Relaxed structures from a DFT study of Rh at the coincidence interface of Cu(111) with Ru(0001)

They can include metastable forms and reference structures, such as a clean host or a free molecule. Learned potentials proposed many of the starting structures, and made any amorphous part.

A periodic cell (Cu107Rh), relaxed in r2SCAN:
108
Lattice="10.727 0 0 0 10.727 0 0 0 10.727" pbc="T T T"
Cu 0 0 0
Cu 3.574 0 0
Rh 7.151 0 0
Cu 1.788 1.789 0
Cu 5.34 1.809 0
Cu 0.004 3.581 0
Cu 3.569 3.58 0
Cu 7.15 3.577 0
Cu 1.787 5.363 0
Cu 5.362 5.363 0
Cu 8.94 5.363 0
Cu 0.005 7.146 0
Cu 3.57 7.146 0.001
Cu 7.151 7.15 0
Cu 1.787 8.938 0
Cu 5.342 8.916 0.001
Cu 8.961 8.917 0
Cu 1.788 0 1.789
Cu 5.34 -0.001 1.809
Cu 8.959 0.001 1.808
Cu 0.005 1.79 1.791
Cu 3.57 1.79 1.792
Cu 7.148 1.81 1.809
Cu 1.787 3.578 1.79
Cu 5.359 3.581 1.791
Cu 8.941 3.58 1.792
Cu 0.001 5.363 1.79
Cu 3.572 5.364 1.791
Cu 7.151 5.363 1.79
Cu 5.36 7.144 1.792
Cu 8.941 7.146 1.791
Cu 1.786 7.15 1.79
Cu 0.005 8.937 1.792
Cu 3.569 8.935 1.791
Cu 7.15 8.917 1.81
Cu 0.004 0 3.581
Cu 3.57 -0.001 3.582
Cu 7.15 0 3.575
Cu 1.787 1.79 3.578
Cu 5.36 1.79 3.582
Cu 8.94 1.79 3.581
Cu 0 3.577 3.577
Cu 3.574 3.577 3.577
Cu 7.151 3.581 3.581
Cu 1.787 5.364 3.577
Cu 5.361 5.362 3.579
Cu 8.941 5.363 3.578
Cu 0 7.149 3.577
Cu 3.574 7.149 3.578
Cu 7.15 7.146 3.582
Cu 1.788 8.936 3.579
Cu 5.36 8.936 3.582
Cu 8.941 8.937 3.58
Cu 1.787 0 5.364
Cu 5.363 -0.001 5.364
Cu 8.939 0 5.363
Cu 0 1.79 5.362
Cu 3.574 1.79 5.364
Cu 7.15 1.789 5.364
Cu 1.787 3.577 5.363
Cu 5.361 3.576 5.364
Cu 8.94 3.578 5.364
Cu 0.001 5.364 5.363
Cu 3.574 5.363 5.364
Cu 7.151 5.363 5.364
Cu 1.788 7.15 5.364
Cu 5.361 7.149 5.364
Cu 8.941 7.15 5.363
Cu 0.001 8.937 5.363
Cu 3.574 8.936 5.365
Cu 7.151 8.938 5.364
Cu 0.005 0 7.146
Cu 3.57 0 7.146
Cu 1.787 1.79 7.148
Cu 5.361 1.79 7.147
Cu 8.941 1.791 7.145
Cu 0.001 3.577 7.149
Cu 3.574 3.577 7.15
Cu 7.151 3.581 7.145
Cu 5.361 5.363 7.149
Cu 8.941 5.364 7.148
Cu 7.151 7.146 7.146
Cu 1.788 8.936 7.15
Cu 5.361 8.936 7.146
Cu 8.942 8.936 7.145
Cu 7.152 -0.001 7.152
Cu 1.788 5.363 7.15
Cu 0.001 7.15 7.15
Cu 3.574 7.149 7.15
Cu 1.787 0 8.938
Cu 8.961 0 8.918
Cu 0.005 1.791 8.936
Cu 3.57 1.79 8.935
Cu 7.151 1.809 8.917
Cu 1.788 3.576 8.937
Cu 5.36 3.581 8.936
Cu 8.941 3.582 8.935
Cu 0.003 5.363 8.937
Cu 3.574 5.363 8.937
Cu 7.151 5.364 8.938
Cu 1.788 7.149 8.937
Cu 5.36 7.146 8.936
Cu 8.942 7.145 8.936
Cu 0.005 8.936 8.936
Cu 3.57 8.936 8.936
Cu 7.153 8.916 8.919
Cu 5.343 10.725 8.919
Cu 8.959 1.81 10.726

A periodic cell (Cu108Rh), relaxed in r2SCAN:
109
Lattice="10.727 0 0 0 10.727 0 0 0 10.727" pbc="T T T"
Cu 0.073 7.194 0.073
Cu 3.5 7.191 0.073
Rh 1.788 0.038 1.788
Cu 5.432 0.12 1.787
Cu 8.868 0.117 1.786
Cu 7.15 1.832 1.786
Cu 3.601 1.861 1.785
Cu 10.698 1.858 1.786
Cu 1.785 3.633 1.786
Cu 5.448 3.556 1.786
Cu 8.851 3.554 1.786
Cu 3.841 5.265 1.786
Cu 10.452 5.264 1.785
Cu 7.151 5.406 1.786
Cu 1.782 6.104 1.787
Cu 5.392 7.202 1.786
Cu 8.908 7.202 1.787
Cu 1.791 8.203 1.787
Cu 7.148 9 1.787
Cu 3.832 9.121 1.787
Cu 10.473 9.119 1.789
Cu 0.073 7.191 3.5
Cu 3.5 7.192 3.499
Cu 3.618 0.089 3.618
Cu 7.151 0.052 3.603
Cu 10.679 0.087 3.62
Cu 5.388 1.841 3.604
Cu 8.913 1.841 3.604
Cu 1.784 1.861 3.6
Cu 3.606 3.598 3.608
Cu 7.15 3.626 3.606
Cu 10.693 3.6 3.607
Cu 5.396 5.416 3.614
Cu 8.902 5.416 3.614
Cu 7.149 7.203 3.583
Cu 5.394 8.989 3.612
Cu 8.906 8.987 3.611
Cu 1.788 5.265 3.846
Cu 1.784 9.119 3.831
Cu 5.382 0.048 5.382
Cu 8.917 0.048 5.383
Cu 1.786 0.12 5.431
Cu 3.603 1.841 5.387
Cu 7.15 1.84 5.382
Cu 10.696 1.841 5.388
Cu 1.786 3.555 5.449
Cu 5.38 3.631 5.381
Cu 8.919 3.63 5.381
Cu 3.614 5.416 5.398
Cu 7.15 5.429 5.381
Cu 10.686 5.415 5.399
Cu 1.786 7.202 5.394
Cu 5.351 7.203 5.351
Cu 8.949 7.203 5.352
Cu 3.61 8.989 5.393
Cu 7.15 8.977 5.379
Cu 10.69 8.988 5.396
Cu 7.15 0.042 7.15
Cu 3.601 0.052 7.149
Cu 5.381 1.84 7.148
Cu 3.605 3.626 7.15
Cu 7.15 3.635 7.15
Cu 5.381 5.429 7.15
Cu 3.582 7.204 7.15
Cu 1.786 9.001 7.149
Cu 5.378 8.977 7.149
Cu 10.698 0.052 7.15
Cu 1.786 1.831 7.15
Cu 8.918 1.838 7.151
Cu 10.694 3.624 7.151
Cu 1.787 5.405 7.15
Cu 8.919 5.429 7.151
Cu 7.15 7.204 7.15
Cu 10.718 7.203 7.15
Cu 8.922 8.976 7.151
Cu 5.382 0.049 8.916
Cu 8.918 0.047 8.918
Cu 1.787 0.117 8.868
Cu 3.603 1.841 8.911
Cu 7.15 1.839 8.916
Cu 10.697 1.839 8.914
Cu 1.786 3.555 8.851
Cu 5.381 3.63 8.918
Cu 8.919 3.63 8.918
Cu 3.614 5.417 8.901
Cu 7.15 5.429 8.919
Cu 10.686 5.416 8.902
Cu 1.787 7.203 8.907
Cu 5.351 7.204 8.948
Cu 8.949 7.204 8.949
Cu 3.611 8.988 8.904
Cu 7.15 8.977 8.921
Cu 10.691 8.988 8.906
Cu 1.786 5.267 10.454
Cu 1.79 9.119 10.47
Cu 3.621 0.087 10.68
Cu 7.148 0.052 10.697
Cu 10.683 0.085 10.682
Cu 5.387 1.842 10.695
Cu 8.913 1.839 10.695
Cu 1.788 1.858 10.699
Cu 3.606 3.599 10.691
Cu 7.151 3.625 10.693
Cu 10.694 3.597 10.692
Cu 5.397 5.415 10.686
Cu 8.903 5.416 10.684
Cu 7.15 7.203 10.717
Cu 5.394 8.988 10.689
Cu 8.906 8.988 10.691

A periodic cell (Cu90RhRu48), relaxed in r2SCAN with the first 25 atoms held:
139
Lattice="8.8487 2.1895 0 -6.3205 6.5684 0 0 0 23.3596" pbc="T T T"
Ru 1.865 1.82 19.224
Ru -0.64 2.51 19.224
Ru 6.286 2.876 19.211
Ru 3.736 3.631 19.201
Ru 1.248 4.398 19.211
Ru -1.245 5.075 19.206
Ru 5.706 5.415 19.201
Ru -3.764 5.81 19.211
Ru 3.176 6.228 19.201
Ru -6.305 6.564 19.224
Ru 0.625 6.946 19.206
Ru -1.931 7.631 19.206
Cu 0.414 1.442 21.442
Cu 3.009 1.428 21.478
Cu 5.542 1.465 21.459
Cu 1.751 3.516 21.503
Cu -0.872 3.696 21.478
Cu 6.797 3.752 21.503
Cu 0.398 5.747 21.459
Cu -4.779 5.815 21.503
Cu -2.171 5.871 21.459
Cu 1.633 7.959 21.478
Cu 4.341 3.645 21.597
Cu -3.459 3.742 21.597
Cu 2.886 5.696 21.597
Cu 1.689 0.726 0.176
Cu -2.114 2.912 0.221
Cu 0.4 2.885 0.176
Cu 2.969 2.89 0.221
Cu 5.529 2.884 0.23
Cu 8.023 2.879 0.175
Cu 1.65 5.043 0.234
Cu -3.388 5.133 0.234
Cu -0.871 5.09 0.19
Cu 0.428 7.244 0.189
Cu -2.086 7.291 0.19
Cu 2.938 7.256 0.22
Cu 4.213 5.083 0.279
Cu -0.837 2.141 2.259
Cu 6.769 2.139 2.264
Cu 1.687 2.161 2.261
Cu 4.23 2.16 2.271
Cu -2.108 4.347 2.273
Cu 0.408 4.332 2.266
Cu 2.948 4.339 2.294
Cu 5.492 4.337 2.292
Cu -5.878 6.536 2.258
Cu -0.832 6.531 2.255
Cu 1.696 6.523 2.271
Cu 4.224 6.542 2.295
Cu -3.358 6.558 2.269
Cu 0.442 1.413 4.333
Cu 2.965 1.428 4.332
Cu 5.499 1.411 4.317
Cu -3.351 3.6 4.345
Cu -0.832 3.591 4.328
Cu 1.691 3.605 4.339
Cu 4.228 3.605 4.342
Cu 6.764 3.592 4.333
Cu -4.607 5.805 4.335
Cu -2.088 5.796 4.32
Cu 0.44 5.789 4.317
Cu 2.97 5.796 4.343
Cu 1.717 7.983 4.322
Cu 1.721 0.686 6.409
Cu -2.081 2.842 6.398
Cu 0.438 2.857 6.409
Cu 2.959 2.88 6.404
Cu 5.496 2.857 6.385
Cu 8.042 2.86 6.401
Cu -0.814 5.043 6.366
Cu -3.333 5.052 6.391
Cu 1.713 5.061 6.394
Cu 4.238 5.054 6.407
Cu -2.084 7.246 6.373
Cu 0.461 7.246 6.359
Cu 2.999 7.255 6.393
Cu 4.199 2.128 8.431
Cu 6.761 2.12 8.426
Cu -2.048 4.277 8.428
Cu 0.47 4.321 8.447
Cu -0.795 6.499 8.374
Cu 1.758 6.542 8.422
Cu -0.819 2.103 8.499
Cu 1.704 2.137 8.496
Cu 2.979 4.344 8.483
Cu 5.489 4.286 8.459
Cu -5.842 6.518 8.482
Cu -3.323 6.486 8.453
Cu 4.276 6.505 8.468
Cu 5.402 1.351 10.417
Cu -1.947 5.692 10.436
Cu 0.539 5.87 10.426
Cu 2.938 1.278 10.531
Cu 6.704 3.51 10.537
Cu -0.658 3.577 10.541
Cu 1.665 8.056 10.51
Cu 0.455 1.393 10.592
Rh -3.262 3.528 10.618
Cu 4.17 3.527 10.565
Cu 1.772 3.62 10.557
Cu -4.589 5.745 10.555
Cu 2.988 5.86 10.569
Ru 1.47 0.371 12.816
Ru 3.386 2.195 12.823
Ru 0.812 2.887 12.814
Ru 7.824 3.248 12.817
Ru -1.71 3.648 12.838
Ru 5.291 4.009 12.821
Ru 2.727 4.692 12.834
Ru 0.182 5.426 12.835
Ru -2.348 6.22 12.828
Ru 4.596 6.564 12.834
Ru 2.113 7.242 12.834
Ru -0.383 8.019 12.832
Ru 1.892 1.811 14.94
Ru -0.641 2.533 14.945
Ru 6.318 2.904 14.938
Ru 3.792 3.637 14.947
Ru 1.259 4.359 14.938
Ru -1.279 5.091 14.923
Ru -3.804 5.82 14.941
Ru 0.63 6.911 14.921
Ru -1.899 7.653 14.916
Ru 2.526 8.735 14.943
Ru 5.676 5.453 14.964
Ru 3.159 6.179 14.965
Ru 3.364 2.169 17.095
Ru 0.834 2.906 17.096
Ru 7.787 3.259 17.105
Ru -1.689 3.629 17.103
Ru 5.257 3.986 17.119
Ru 2.727 4.73 17.121
Ru 0.199 5.461 17.075
Ru -2.315 6.188 17.082
Ru 4.638 6.551 17.12
Ru -4.846 6.916 17.099
Ru 2.099 7.282 17.099
Ru -0.431 8.003 17.075

A periodic cell (Cu90RhRu48), relaxed in r2SCAN with the first 25 atoms held:
139
Lattice="8.8487 2.1895 0 -6.3205 6.5684 0 0 0 23.3596" pbc="T T T"
Ru 1.865 1.82 19.224
Ru -0.64 2.51 19.224
Ru 6.286 2.876 19.211
Ru 3.736 3.631 19.201
Ru 1.248 4.398 19.211
Ru -1.245 5.075 19.206
Ru 5.706 5.415 19.201
Ru -3.764 5.81 19.211
Ru 3.176 6.228 19.201
Ru -6.305 6.564 19.224
Ru 0.625 6.946 19.206
Ru -1.931 7.631 19.206
Cu 0.414 1.442 21.442
Cu 3.009 1.428 21.478
Cu 5.542 1.465 21.459
Cu 1.751 3.516 21.503
Cu -0.872 3.696 21.478
Cu 6.797 3.752 21.503
Cu 0.398 5.747 21.459
Cu -4.779 5.815 21.503
Cu -2.171 5.871 21.459
Cu 1.633 7.959 21.478
Cu 4.341 3.645 21.597
Cu -3.459 3.742 21.597
Cu 2.886 5.696 21.597
Cu 1.684 0.736 0.175
Cu -2.119 2.923 0.219
Cu 0.395 2.896 0.175
Cu 2.965 2.9 0.22
Cu 5.525 2.894 0.232
Cu 8.018 2.889 0.174
Cu -3.394 5.143 0.232
Cu -0.876 5.101 0.189
Cu 1.645 5.053 0.232
Cu -2.091 7.302 0.189
Cu 0.423 7.254 0.189
Cu 2.931 7.267 0.219
Cu 4.209 5.093 0.277
Cu -0.847 2.162 2.255
Cu 1.676 2.181 2.255
Cu 4.222 2.179 2.27
Cu 6.76 2.158 2.264
Cu -2.118 4.368 2.27
Cu 0.398 4.354 2.265
Cu 2.94 4.358 2.29
Cu 5.483 4.357 2.289
Cu 1.685 6.542 2.27
Cu -5.889 6.555 2.255
Cu -3.368 6.576 2.265
Cu -0.843 6.552 2.255
Cu 4.213 6.561 2.29
Cu 0.426 1.444 4.324
Cu 5.485 1.442 4.32
Cu 2.95 1.456 4.323
Cu -3.368 3.631 4.338
Cu -0.847 3.623 4.324
Cu 1.678 3.635 4.331
Cu 4.217 3.635 4.338
Cu 6.751 3.622 4.33
Cu -4.624 5.832 4.329
Cu -2.103 5.824 4.32
Cu 0.423 5.82 4.321
Cu 2.955 5.823 4.339
Cu 1.702 8.009 4.323
Cu 1.699 0.722 6.393
Cu -2.104 2.884 6.391
Cu 0.421 2.901 6.394
Cu 2.945 2.917 6.39
Cu 5.481 2.9 6.386
Cu 8.022 2.897 6.393
Cu -3.355 5.088 6.387
Cu -0.835 5.083 6.371
Cu 1.694 5.099 6.388
Cu 4.222 5.092 6.403
Cu -2.103 7.287 6.37
Cu 0.44 7.286 6.37
Cu 2.979 7.287 6.39
Cu 4.188 2.182 8.427
Cu 6.74 2.182 8.434
Cu -2.082 4.325 8.432
Cu 0.45 4.372 8.44
Cu -3.354 6.531 8.435
Cu -0.826 6.552 8.389
Cu 1.728 6.58 8.43
Cu -0.841 2.165 8.466
Cu 1.696 2.186 8.464
Cu 5.471 4.348 8.471
Cu 2.96 4.385 8.472
Cu -5.871 6.546 8.463
Cu 4.25 6.541 8.471
Cu 5.385 1.437 10.428
Cu -2.018 5.738 10.434
Cu 0.488 5.927 10.436
Cu 2.957 1.315 10.512
Cu -0.713 3.693 10.522
Cu 1.595 8.085 10.515
Rh 0.434 1.443 10.603
Cu -3.307 3.597 10.571
Cu 4.167 3.612 10.568
Cu 1.758 3.684 10.554
Cu 6.678 3.661 10.552
Cu -4.597 5.746 10.551
Cu 2.979 5.885 10.572
Ru 1.476 0.37 12.81
Ru 3.398 2.192 12.825
Ru 0.815 2.882 12.808
Ru 7.822 3.243 12.808
Ru -1.723 3.635 12.827
Ru 5.295 4.004 12.833
Ru 2.736 4.689 12.834
Ru 0.186 5.411 12.842
Ru -2.344 6.215 12.845
Ru 4.606 6.559 12.834
Ru 2.112 7.235 12.825
Ru -0.381 8.005 12.842
Ru 1.893 1.81 14.937
Ru -0.642 2.529 14.938
Ru -1.274 5.083 14.924
Ru 0.635 6.908 14.923
Ru -1.899 7.649 14.922
Ru 2.53 8.732 14.937
Ru 6.31 2.897 14.95
Ru 3.785 3.636 14.958
Ru 1.263 4.364 14.952
Ru 5.678 5.445 14.958
Ru -3.792 5.811 14.953
Ru 3.165 6.18 14.96
Ru 3.365 2.168 17.101
Ru 0.834 2.905 17.097
Ru 7.787 3.257 17.098
Ru -1.689 3.628 17.101
Ru 5.258 3.985 17.118
Ru 2.728 4.731 17.117
Ru 0.199 5.46 17.078
Ru -2.314 6.186 17.08
Ru 4.639 6.549 17.119
Ru -4.844 6.914 17.098
Ru 2.1 7.28 17.101
Ru -0.428 8 17.08

A periodic cell (Cu90RhRu48), relaxed in r2SCAN with the first 25 atoms held:
139
Lattice="8.8487 2.1895 0 -6.3205 6.5684 0 0 0 23.3596" pbc="T T T"
Ru 1.865 1.82 19.224
Ru -0.64 2.51 19.224
Ru 6.286 2.876 19.211
Ru 3.736 3.631 19.201
Ru 1.248 4.398 19.211
Ru -1.245 5.075 19.206
Ru 5.706 5.415 19.201
Ru -3.764 5.81 19.211
Ru 3.176 6.228 19.201
Ru -6.305 6.564 19.224
Ru 0.625 6.946 19.206
Ru -1.931 7.631 19.206
Cu 0.414 1.442 21.442
Cu 3.009 1.428 21.478
Cu 5.542 1.465 21.459
Cu 1.751 3.516 21.503
Cu -0.872 3.696 21.478
Cu 6.797 3.752 21.503
Cu 0.398 5.747 21.459
Cu -4.779 5.815 21.503
Cu -2.171 5.871 21.459
Cu 1.633 7.959 21.478
Cu 4.341 3.645 21.597
Cu -3.459 3.742 21.597
Cu 2.886 5.696 21.597
Cu 1.702 0.739 0.174
Cu -2.1 2.926 0.22
Cu 0.414 2.899 0.177
Cu 2.982 2.904 0.221
Cu 5.544 2.897 0.229
Cu 8.038 2.892 0.174
Cu -3.374 5.145 0.232
Cu -0.858 5.105 0.191
Cu 1.663 5.056 0.235
Cu -2.073 7.305 0.188
Cu 0.441 7.257 0.19
Cu 2.95 7.268 0.221
Cu 4.227 5.096 0.277
Cu -0.811 2.169 2.257
Cu 1.713 2.188 2.259
Cu 4.259 2.184 2.268
Cu 6.797 2.167 2.26
Cu -2.081 4.372 2.274
Cu 0.433 4.358 2.27
Cu 2.974 4.365 2.292
Cu 5.518 4.363 2.29
Cu 1.72 6.547 2.274
Cu -5.852 6.561 2.256
Cu -3.332 6.582 2.264
Cu -0.807 6.557 2.256
Cu 4.249 6.566 2.293
Cu 0.481 1.454 4.328
Cu 3.004 1.463 4.324
Cu 5.542 1.451 4.314
Cu -3.315 3.637 4.343
Cu -0.794 3.629 4.333
Cu 1.729 3.644 4.338
Cu 4.265 3.64 4.337
Cu 6.804 3.633 4.33
Cu -4.569 5.84 4.332
Cu -2.051 5.831 4.319
Cu 0.473 5.827 4.325
Cu 3.005 5.832 4.342
Cu 1.756 8.021 4.32
Cu 1.772 0.734 6.398
Cu -2.032 2.893 6.404
Cu 0.491 2.913 6.41
Cu 3.009 2.924 6.392
Cu 5.552 2.911 6.377
Cu 8.099 2.914 6.394
Cu -3.284 5.095 6.389
Cu -0.771 5.091 6.379
Cu 1.757 5.111 6.399
Cu 4.286 5.096 6.401
Cu -2.027 7.296 6.363
Cu 0.515 7.299 6.364
Cu 3.046 7.301 6.388
Cu 4.278 2.198 8.405
Cu 6.837 2.201 8.419
Cu -3.245 6.547 8.428
Cu -0.721 6.565 8.382
Cu 1.819 6.602 8.433
Cu -0.748 2.175 8.496
Cu 1.767 2.195 8.482
Cu -2.002 4.333 8.455
Cu 0.521 4.388 8.466
Cu 3.028 4.391 8.474
Cu 5.551 4.358 8.469
Cu 4.327 6.544 8.453
Cu -5.777 6.577 8.472
Cu 5.519 1.471 10.394
Cu -1.848 5.763 10.444
Cu 3.063 1.403 10.476
Cu 6.772 3.668 10.545
Cu 0.622 5.955 10.454
Cu 1.739 8.15 10.511
Cu 0.525 1.478 10.592
Cu -3.208 3.577 10.578
Cu 4.242 3.612 10.553
Cu -0.617 3.656 10.558
Cu 1.823 3.668 10.563
Rh -4.449 5.796 10.594
Cu 3.07 5.869 10.571
Ru 1.44 0.366 12.835
Ru 3.379 2.197 12.828
Ru 0.817 2.886 12.819
Ru 7.809 3.244 12.82
Ru -1.714 3.622 12.835
Ru 5.29 4.006 12.832
Ru 2.725 4.684 12.831
Ru 0.164 5.41 12.827
Ru -2.371 6.203 12.829
Ru 4.603 6.541 12.83
Ru 2.105 7.235 12.823
Ru -0.402 8 12.833
Ru 1.887 1.812 14.948
Ru -0.647 2.529 14.947
Ru 6.312 2.893 14.935
Ru 1.254 4.357 14.938
Ru -1.285 5.084 14.92
Ru 0.625 6.904 14.918
Ru -1.906 7.646 14.909
Ru 2.522 8.728 14.943
Ru 3.786 3.633 14.953
Ru 5.675 5.446 14.969
Ru -3.807 5.813 14.952
Ru 3.157 6.173 14.954
Ru 3.363 2.167 17.102
Ru 0.832 2.904 17.098
Ru 7.785 3.256 17.1
Ru -1.689 3.627 17.104
Ru 5.255 3.983 17.115
Ru 2.726 4.73 17.113
Ru 0.196 5.46 17.074
Ru -2.317 6.186 17.081
Ru 4.636 6.547 17.12
Ru -4.848 6.915 17.104
Ru 2.095 7.278 17.104
Ru -0.433 7.999 17.076

A periodic cell (Cu90RhRu48), relaxed in r2SCAN with the first 25 atoms held:
139
Lattice="8.8487 2.1895 0 -6.3205 6.5684 0 0 0 23.3596" pbc="T T T"
Ru 1.865 1.82 19.224
Ru -0.64 2.51 19.224
Ru 6.286 2.876 19.211
Ru 3.736 3.631 19.201
Ru 1.248 4.398 19.211
Ru -1.245 5.075 19.206
Ru 5.706 5.415 19.201
Ru -3.764 5.81 19.211
Ru 3.176 6.228 19.201
Ru -6.305 6.564 19.224
Ru 0.625 6.946 19.206
Ru -1.931 7.631 19.206
Cu 0.414 1.442 21.442
Cu 3.009 1.428 21.478
Cu 5.542 1.465 21.459
Cu 1.751 3.516 21.503
Cu -0.872 3.696 21.478
Cu 6.797 3.752 21.503
Cu 0.398 5.747 21.459
Cu -4.779 5.815 21.503
Cu -2.171 5.871 21.459
Cu 1.633 7.959 21.478
Cu 4.341 3.645 21.597
Cu -3.459 3.742 21.597
Cu 2.886 5.696 21.597
Cu 1.686 0.736 0.175
Cu -2.117 2.923 0.22
Cu 0.397 2.896 0.175
Cu 2.966 2.901 0.22
Cu 5.527 2.894 0.231
Cu 8.021 2.89 0.175
Cu -3.391 5.143 0.232
Cu -0.874 5.102 0.189
Cu 1.647 5.054 0.232
Cu -2.089 7.304 0.19
Cu 0.424 7.254 0.19
Cu 2.934 7.267 0.22
Cu 4.211 5.093 0.279
Cu -0.842 2.164 2.259
Cu 1.681 2.181 2.258
Cu 4.225 2.182 2.27
Cu 6.765 2.159 2.263
Cu -2.113 4.368 2.272
Cu 0.402 4.353 2.265
Cu 2.942 4.361 2.291
Cu 5.488 4.358 2.291
Cu 1.69 6.543 2.271
Cu -5.884 6.556 2.256
Cu -3.364 6.577 2.266
Cu -0.84 6.552 2.256
Cu 4.219 6.562 2.293
Cu 0.434 1.443 4.328
Cu 5.492 1.444 4.314
Cu 2.959 1.457 4.327
Cu -3.359 3.63 4.343
Cu -0.84 3.624 4.329
Cu 1.683 3.635 4.333
Cu 4.219 3.638 4.339
Cu 6.758 3.623 4.332
Cu -4.615 5.834 4.332
Cu -2.098 5.825 4.322
Cu 0.429 5.82 4.318
Cu 2.962 5.827 4.341
Cu 1.71 8.011 4.324
Cu 1.713 0.724 6.4
Cu -2.09 2.881 6.398
Cu 0.43 2.896 6.399
Cu 2.949 2.92 6.393
Cu 5.484 2.904 6.38
Cu 8.035 2.897 6.4
Cu -3.344 5.088 6.393
Cu -0.826 5.084 6.372
Cu 1.701 5.103 6.388
Cu 4.228 5.096 6.408
Cu -2.088 7.291 6.367
Cu 0.448 7.287 6.362
Cu 2.991 7.293 6.393
Cu 4.188 2.188 8.425
Cu 6.731 2.189 8.416
Cu -2.063 4.315 8.44
Cu 0.457 4.36 8.433
Cu -3.32 6.534 8.438
Cu -0.809 6.55 8.382
Cu 1.742 6.591 8.424
Cu -0.818 2.148 8.488
Cu 1.702 2.184 8.481
Cu 2.962 4.393 8.475
Cu 5.477 4.355 8.472
Cu 4.264 6.548 8.478
Cu -5.835 6.563 8.477
Cu 5.389 1.436 10.419
Cu -1.981 5.726 10.436
Cu 0.502 5.873 10.409
Cu 2.945 1.328 10.517
Cu -0.683 3.642 10.533
Cu 6.69 3.705 10.543
Cu -4.537 5.766 10.548
Cu 0.48 1.479 10.589
Cu -3.29 3.608 10.577
Cu 4.171 3.613 10.564
Cu 1.765 3.665 10.557
Cu 3.01 5.878 10.578
Rh 1.654 8.129 10.567
Ru 1.466 0.365 12.809
Ru 3.394 2.192 12.825
Ru 0.821 2.889 12.817
Ru 7.808 3.244 12.802
Ru -1.719 3.626 12.827
Ru 5.284 4.007 12.83
Ru 2.733 4.689 12.838
Ru 0.18 5.415 12.827
Ru -2.351 6.215 12.832
Ru 4.605 6.556 12.838
Ru -0.378 8.006 12.838
Ru 2.107 7.234 12.852
Ru 1.889 1.808 14.933
Ru -0.641 2.535 14.946
Ru 6.318 2.901 14.932
Ru 1.26 4.357 14.94
Ru -1.278 5.087 14.916
Ru -3.801 5.818 14.937
Ru 0.633 6.903 14.928
Ru -1.902 7.647 14.922
Ru 2.526 8.731 14.943
Ru 3.789 3.632 14.959
Ru 5.678 5.45 14.96
Ru 3.166 6.171 14.978
Ru 3.364 2.167 17.097
Ru 0.834 2.904 17.1
Ru 7.787 3.26 17.099
Ru -1.688 3.628 17.098
Ru 5.258 3.985 17.116
Ru 2.727 4.729 17.118
Ru 0.198 5.459 17.078
Ru -2.315 6.186 17.077
Ru 4.641 6.55 17.12
Ru -4.844 6.916 17.101
Ru 2.101 7.281 17.101
Ru -0.431 8.002 17.079
